DFT results

crystal & space group & case & functional & ΔE$_{f}$ [eV/atom] \\
\hline
Tl2In10Sn3Te19 & C2 & - & r²SCAN+rVV10 & -0.38 \\
Mg$_{2}$SnGeP$_{4}$ & I$\bar{4}$ & - & HSE06 & -0.38 \\
K2FeV2O7 & P-421m & - & r²SCAN+U & -2.30 \\
MnZnAl$_{3}$Sb$_{3}$Te$_{2}$ & R3m & - & r²SCAN+rVV10 & -0.34 \\
Lu$_{5}$TiPt$_{6}$ & Amm2 & - & r²SCAN & -1.28 \\
Ti$_{3}$Ru$_{3}$As$_{2}$P & P$\bar{6}$ & - & r²SCAN+rVV10 & -0.90 \\
Ga$_{4}$Al$_{2}$P$_{4}$S$_{3}$ & Imm2 & - & r²SCANh & -0.80 \\
Na$_{2}$NiBeGa$_{4}$As$_{3}$ & P6$_{3}$/mmc & - & r²SCAN & -0.44 \\
Hf$_{6}$NbN$_{8}$ & Fm$\bar{3}$m & - & r²SCAN & -1.81 \\
LiRu$_{7}$N & Imm2 & spin-restricted & r²SCAN & -0.07 \\
Ba2Pb2ZrO6 & R-3 & - & r²SCAN & -2.51 \\
CuPd2Ir3O6 & P-3m1 & - & r²SCAN & -0.52 \\
InGa$_{2}$N$_{3}$ & P6$_{1}$ & - & r²SCAN & -0.42 \\
AgMnVO5 & Pbam & - & r²SCAN+U & -1.71 \\
RbLaSiO$_{4}$ & P2$_{1}$2$_{1}$2$_{1}$ & - & r²SCAN & -3.15 \\
Cm7Mo7O30 & R-3 & - & r²SCAN+U & -2.71 \\